InGaZnO4 in a low-density amorphous state at 4.75 g/cm³, O atom (bonded to 2 In and 1 Ga at 1.83 to 2.25 Å), sample 5, generated by quenching, no defect introduced
functional: HSE06 on r2SCAN geometries
remark: such values missed their lab check; a learned potential made the glass
¹⁷O NMR quadrupolar coupling parameter C_Q: -3.69 MHz